NaGaSe2 (I4/mcm, no. 140)
functional: DFT-r2SCAN
r2SCAN high-frequency relative permittivity: 5.94

Na7AgPd4Te7Se (Cm, no. 8)
functional: DFT-r2SCAN
r2SCAN high-frequency relative permittivity: 10.42

Tl2CaO4 (Cmcm, no. 63)
functional: DFT-r2SCAN
r2SCAN high-frequency relative permittivity: 6.02

tungsten disulfide (WS2) (P-62c, no. 190)
functional: DFT-r2SCAN
r2SCAN high-frequency relative permittivity: 10.01
measured: WS2 (3R, R3m): electronic permittivity 6.8 (along c, from reflectance at 0.83 um, at liquid-nitrogen temperature)

barium carbide (BaC2) (Cmcm, no. 63)
functional: DFT-r2SCAN
r2SCAN high-frequency relative permittivity: 4.02

LaMgAlTe4 (I-4, no. 82)
functional: DFT-r2SCAN
r2SCAN high-frequency relative permittivity: 8.34

zinc thioaluminate (ZnAl2S4) (P1, no. 1)
functional: DFT-r2SCAN
r2SCAN high-frequency relative permittivity: 4.17

BiOF (I41md)
functional: DFT-r2SCAN
r2SCAN high-frequency relative permittivity: 4.18

monoclinic InVO4 (C2/m)
functional: DFT-r2SCAN
r2SCAN high-frequency relative permittivity: 3.85

magnesium selenide (MgSe) (I-43m, no. 217)
functional: DFT-r2SCAN
r2SCAN high-frequency relative permittivity: 3.42
measured: MgSe (rock-salt, Fm-3m): electronic permittivity 5.95

orthorhombic barium disilicide
functional: DFT-r2SCAN
r2SCAN high-frequency relative permittivity: 9.78

CuScSnS3 (Cmc2_1, no. 36)
functional: DFT-r2SCAN
r2SCAN high-frequency relative permittivity: 10.35

NaSbO3 (C2/c)
functional: DFT-r2SCAN
r2SCAN high-frequency relative permittivity: 2.99

LuScAl2O6 (Pmc2_1, no. 26)
functional: DFT-r2SCAN
r2SCAN high-frequency relative permittivity: 3.98

Si6B7P7H36 (C2, no. 5)
functional: DFT-r2SCAN
r2SCAN high-frequency relative permittivity: 1.45

YPO4 (Cmcm)
functional: DFT-r2SCAN
r2SCAN high-frequency relative permittivity: 2.90